{"compound": "C10H8O6Pb", "space_group": "C2/c, no. 15", "method": "r²SCAN+rVV10 shifted to the HSE06 gap", "refractive index at long wavelengths": 1.81, "electronic permittivity": 3.29, "refractive index at 589 nm": 1.85, "birefringence at long wavelengths": 0.136, "birefringence at 589 nm": 0.154, "Abbe number": 30}
{"compound": "Rb3Y3PaSe8", "space_group": "R-3m, no. 166", "method": "r²SCAN+rVV10 shifted to the HSE06 gap", "refractive index at long wavelengths": 2.15, "electronic permittivity": 4.63, "refractive index at 589 nm": 2.26, "birefringence at long wavelengths": 0.127, "birefringence at 589 nm": 0.167, "onset of direct absorption at 1 per μm [eV]": 2.28}
{"compound": "K3NpBr6", "space_group": "P2_1/c, no. 14", "method": "r²SCAN+rVV10 shifted to the HSE06 gap", "refractive index at long wavelengths": 1.67, "electronic permittivity": 2.80, "refractive index at 589 nm": 1.70, "birefringence at long wavelengths": 0.019, "birefringence at 589 nm": 0.023, "Abbe number": 39}
{"compound": "Li5NbO5", "space_group": "C2/c", "method": "r²SCAN shifted to the HSE06 gap", "refractive index at long wavelengths": 1.81, "electronic permittivity": 3.26, "refractive index at 589 nm": 1.84, "birefringence at long wavelengths": 0.042, "birefringence at 589 nm": 0.048, "Abbe number": 37}
{"compound": "Zr2N2S", "space_group": "P-3m1, no. 164", "method": "r²SCAN shifted to the HSE06 gap", "refractive index at long wavelengths": 2.82, "electronic permittivity": 7.94, "refractive index at 589 nm": 2.99, "birefringence at long wavelengths": 0.026, "birefringence at 589 nm": 0.045, "onset of direct absorption at 1 per μm [eV]": 2.88}
{"compound": "Tl2YAcSe4", "space_group": "P2/m", "method": "r²SCAN+rVV10 shifted to the HSE06 gap", "refractive index at long wavelengths": 2.65, "electronic permittivity": 7.04, "refractive index at 589 nm": 2.90, "birefringence at long wavelengths": 0.052, "birefringence at 589 nm": 0.078, "onset of direct absorption at 1 per μm [eV]": 2.74}
{"compound": "Ba3La2(CO3)5F2", "space_group": "C2/m, no. 12", "method": "r²SCAN shifted to the HSE06 gap", "refractive index at long wavelengths": 1.69, "electronic permittivity": 2.86, "refractive index at 589 nm": 1.71, "birefringence at long wavelengths": 0.136, "birefringence at 589 nm": 0.143, "Abbe number": 68}
{"compound": "CsBiSnI6", "space_group": "P312, no. 149", "method": "r²SCAN shifted to the HSE06 gap with spin–orbit coupling", "refractive index at long wavelengths": 2.31, "electronic permittivity": 5.32, "refractive index at 589 nm": 2.67, "birefringence at long wavelengths": 0.039, "birefringence at 589 nm": 0.168, "onset of direct absorption at 1 per μm [eV]": 1.95}
{"compound": "Bi3AlSe6", "space_group": "Cmc2_1, no. 36", "method": "r²SCAN+rVV10 shifted to the HSE06 gap", "refractive index at long wavelengths": 3.64, "electronic permittivity": 13.3, "refractive index at 589 nm": 5.13, "birefringence at long wavelengths": 0.160, "birefringence at 589 nm": 0.562, "onset of direct absorption at 1 per μm [eV]": 1.90}
{"compound": "CsNiO2", "space_group": "C2/m, no. 12", "method": "r²SCAN+U shifted to the HSE06 gap", "refractive index at long wavelengths": 1.89, "electronic permittivity": 3.57, "refractive index at 589 nm": 2.00, "birefringence at long wavelengths": 0.536, "birefringence at 589 nm": 0.727, "onset of direct absorption at 1 per μm [eV]": 3.03}
{"compound": "Rb4GeSiO6", "space_group": "Cm", "method": "r²SCAN shifted to the HSE06 gap", "refractive index at long wavelengths": 1.61, "electronic permittivity": 2.58, "refractive index at 589 nm": 1.62, "birefringence at long wavelengths": 0.045, "birefringence at 589 nm": 0.048, "Abbe number": 55}
{"compound": "KBa2ReN4", "space_group": "P2_1, no. 4", "method": "r²SCAN shifted to the HSE06 gap", "refractive index at long wavelengths": 2.24, "electronic permittivity": 5.01, "refractive index at 589 nm": 2.34, "birefringence at long wavelengths": 0.045, "birefringence at 589 nm": 0.057, "Abbe number": 15}
{"compound": "CsAgInBr6", "space_group": "C2, no. 5", "method": "r²SCAN+rVV10 shifted to the HSE06 gap", "refractive index at long wavelengths": 2.02, "electronic permittivity": 4.08, "refractive index at 589 nm": 2.35, "birefringence at long wavelengths": 0.402, "birefringence at 589 nm": 1.163, "onset of direct absorption at 1 per μm [eV]": 1.28}
{"compound": "Cs3InO3", "space_group": "P2_1/c, no. 14", "method": "r²SCAN+rVV10 shifted to the HSE06 gap", "refractive index at long wavelengths": 1.84, "electronic permittivity": 3.38, "refractive index at 589 nm": 1.88, "birefringence at long wavelengths": 0.026, "birefringence at 589 nm": 0.029, "Abbe number": 25}
{"compound": "FrNi(SeO4)2", "space_group": "P-1, no. 2", "method": "r²SCAN+U shifted to the HSE06 gap", "refractive index at long wavelengths": 1.91, "electronic permittivity": 3.66, "refractive index at 589 nm": 2.11, "birefringence at long wavelengths": 0.232, "birefringence at 589 nm": 0.431, "onset of direct absorption at 1 per μm [eV]": 2.31}
{"compound": "ordered Cs1.5Na0.5MoS4", "space_group": "P-3m1, no. 164", "method": "r²SCAN+rVV10 shifted to the HSE06 gap", "refractive index at long wavelengths": 2.29, "electronic permittivity": 5.22, "refractive index at 589 nm": 2.58, "birefringence at long wavelengths": 0.029, "birefringence at 589 nm": 0.017, "onset of direct absorption at 1 per μm [eV]": 2.71}
{"compound": "C2H2N4O3", "space_group": "P2_1/c, no. 14", "method": "r²SCAN+rVV10 shifted to the HSE06 gap", "refractive index at long wavelengths": 1.82, "electronic permittivity": 3.31, "refractive index at 589 nm": 1.91, "birefringence at long wavelengths": 0.273, "birefringence at 589 nm": 0.275, "Abbe number": 9.8}
{"compound": "NiN2S2", "space_group": "C2/m", "method": "r²SCAN+rVV10 shifted to the HSE06 gap", "refractive index at long wavelengths": 3.19, "electronic permittivity": 10.2, "refractive index at 589 nm": 3.16, "birefringence at long wavelengths": 1.134, "birefringence at 589 nm": 0.644, "onset of direct absorption at 1 per μm [eV]": 1.56}
{"compound": "RbBBr3", "space_group": "Pnnm, no. 58", "method": "r²SCAN+rVV10 shifted to the HSE06 gap", "refractive index at long wavelengths": 1.81, "electronic permittivity": 3.28, "refractive index at 589 nm": 1.84, "birefringence at long wavelengths": 0.070, "birefringence at 589 nm": 0.076, "Abbe number": 37}
{"compound": "Pb2TbUS6", "space_group": "R3, no. 146", "method": "r²SCAN+rVV10 shifted to the HSE06 gap", "refractive index at long wavelengths": 2.69, "electronic permittivity": 7.24, "refractive index at 589 nm": 2.97, "birefringence at long wavelengths": 0.095, "birefringence at 589 nm": 0.136, "onset of direct absorption at 1 per μm [eV]": 2.47}
{"compound": "Na5HgF8", "space_group": "I-4, no. 82", "method": "r²SCAN shifted to the HSE06 gap", "refractive index at long wavelengths": 1.74, "electronic permittivity": 3.01, "refractive index at 589 nm": 1.06, "birefringence at long wavelengths": 0.283, "birefringence at 589 nm": 0.027, "onset of direct absorption at 1 per μm [eV]": 1.76}
{"compound": "SrPu2S4", "space_group": "Cmcm, no. 63", "method": "r²SCAN+rVV10 shifted to the HSE06 gap", "refractive index at long wavelengths": 2.54, "electronic permittivity": 6.47, "refractive index at 589 nm": 2.34, "birefringence at long wavelengths": 0.352, "birefringence at 589 nm": 0.620, "onset of direct absorption at 1 per μm [eV]": 1.75}
{"compound": "LiMg4Os2H13", "space_group": "P63/mmc", "method": "r²SCAN shifted to the HSE06 gap", "refractive index at long wavelengths": 2.07, "electronic permittivity": 4.28, "refractive index at 589 nm": 2.11, "birefringence at long wavelengths": 0.049, "birefringence at 589 nm": 0.055, "Abbe number": 33}
{"compound": "orthorhombic LiInS2", "method": "r²SCAN shifted to the HSE06 gap", "refractive index at long wavelengths": 2.16, "electronic permittivity": 4.65, "refractive index at 589 nm": 2.26, "birefringence at long wavelengths": 0.013, "birefringence at 589 nm": 0.017, "Abbe number": 16, "experimental value": "refractive index = 2.0609 (at 10600 nm, greatest principal value)"}